PBEsol predicts that perovskite BaTiO3 with 2 Na for Ba and 1 O vacancy in 8 formula units (lowest arrangement found, stress-free, space group Pm, pseudocubic axes a ≤ b ≤ c) (remark: the same calculation in PBEsol on the r2SCAN+rVV10 structure missed its lab check) has a high-frequency dielectric constant along a of 6.12, a high-frequency dielectric constant along b of 5.55 and an optical permittivity ε<sub>∞</sub> along c of 5.53.